According to DFT (PBEsol), a (100) slab of uranium nitride chloride [P4/nmm, #129] (3.8 Å thick film) (remark: doubtful) has a work function φ of 3.78 eV.
At the HISS level, a (100) slab of Cu3Ca2O5 [Cmmm, #65] (7.7 Å thick film) (remark: doubtful: it includes the strain energy of another functional's geometry) shows a γ_surf of 1.03 J/m^2.
At the PBEsol0 level, ordered CsAu2As0.5P0.5 [Amm2, #38] shows a calculated energy gap of 2.26 eV.
According to DFT (PBEsol), a (100) slab of silver indium disulfide [Pmn21, #31] (4.1 Å thick film) has a conduction band minimum below the vacuum level of 4.02 eV.
At the mBEEF level, the point defect In(Mg) in ordered Mg0.25Cd0.75S [P3m1, #156] (1 of 4 replaced) (remark: doubtful: it includes the strain energy of another functional's geometry) shows a ΔE_sub of 3.03 eV.
According to DFT (PBEsol), the point defect Bi(Sr)⁰ (site 2 of 4) in Bi4Sr10O3 [I4/mmm, #139] (34 atoms per supercell) (remark: doubtful) has an average DOS within approximately ±0.4 eV of the Fermi level of 0.296 states/eV per atom.
At the DFT (PBEsol) level, a (010) slab of AlSc2Y3N6 [C2/m, #12] (9.8 Å thick film) shows a conduction band minimum below the vacuum level of 2.24 eV.
According to BEEF-vdW, the (10-10) surface of Pd2Sn [P-62m] (19.2 Å film) has a work function φ of 4.79 eV.
According to DFT (r2SCAN), the point defect Si(C) in cubic titanium(IV) carbide (1 of 27 replaced) has a lattice parameter along the a axis of 4.357 angstrom, an average bond length at the dopant site (6 nearest neighbors) of 2.337 angstrom and a volumetric strain based on volume per atom of 2.037 %.
At the r2SCAN+D3(BJ)+SOC level, a (010) slab of RhZrAs [Pnma, #62] (7.8 Å thick film) (remark: doubtful: it includes the strain energy of another functional's geometry) shows a γ_surf of 2.42 J/m^2.
According to r2SCAN+D3(BJ), an atomically thin sheet of titanium(II) chloride has a conduction band minimum below the vacuum level of 3.32 eV.
According to hybrid DFT (HSE06), the (110) surface of Ag2ClBr [I-42d] (6.4 Å film) has an E_vac − E_VBM of 7.26 eV.
At the DFT (r2SCAN) level, the point defect V(Ta)⁰ in Nb2TaSiC4 [P3m1, #156] (supercell size: 32 atoms, reference: pure elements) shows a formation enthalpy of 4.02 eV.
According to DFT (PBEsol), a (100) slab of ThCr2Si2-type Fe2ErGe2 (3.9 Å thick film) (remark: doubtful) has an average DOS within approximately ±0.2 eV of the Fermi level of 1.747 states/eV per atom.
According to DFT (r2SCAN), the point defect In(Zr) in zirconium(IV) oxide [Pca21, #29] (1 of 8 replaced) has a ΔE_sub of 8.12 eV.
According to r2SCAN+SOC, the point defect Ti(Ge)⁰ in IrTiGe [Pnma, #62] (24 atoms per supercell) has an average DOS within approximately ±0.4 eV of the Fermi level of 0.618 states/eV per atom.